First-principles data

1. CaSnTi2O6 [P4/mmm, no. 123]: DFT-LDA (remark: doubtful: it includes the strain energy of another functional's geometry) formation enthalpy -3.03 eV per atom
2. Ba2SnTaO6 [P4/mmm]: MACE-MPA-0 (machine-learned potential) formation enthalpy -2.70 eV per atom
3. Cd3P2 [P-3m1]: PET-MAD-S 1.6 (machine-learned potential) formation enthalpy -0.06 eV per atom [lab value: Cd3P2 (P42/nmc): formation enthalpy = -0.238 eV/atom (298 K)]
4. Mn2Co4GeSb [R-3m, no. 166]: DFT (PBE) (remark: doubtful: it includes the strain energy of another functional's geometry) formation enthalpy -0.10 eV per atom